Simulation summary

Crystal	Space group	Case	Functional	Volume [Å³ per atom]
hexagonal CsY$_2$TlTe$_4$	P$\bar{6}$m2	(0001) in-plane biaxial strain of +1.2%	PET-OMat-S (machine-learned potential)	38.2
cubic Cs$_2$LiRhF$_6$	Fm$\bar{3}$m	-	optB88-vdW	15.7
In2SnTe	I-42d	-	PBEsol	35.9
tetragonal MgZn$_4$STe$_4$	I$\bar{4}$m2	-	SevenNet-0 (machine-learned potential)	28.4